First-principles data

r2SCAN molecular dynamics run on hydroxylated monoclinic HfO2(001), with 7.6 bridging OH per nm², then modified (added HCl: 7.6 per nm²), recoil ejection of HCl from the surface, HCl given 0.3624 eV along the outward surface normal as one unit, without covalent bonds to the substrate, Cl the outermost atom, 1.06 nm² cell, T = 0 K, one MD run finished: force pulling the HCl back (at 38.8 fs) = 0.20 eV/Å, force pulling the HCl back (at 83.8 fs) = 0.17 eV/Å, force pulling the HCl back (at 139.3 fs) = 0.11 eV/Å